Computed values

DFT-r2SCAN run on Sc2ZnSi in P21/m finished: Sc 3d PDOS at EF (states/eV/Sc atom) = 1.15, Zn 3d PDOS at EF (states/eV/Zn atom) = 0.019, Si 3p PDOS at EF (states/eV/Si atom) = 0.14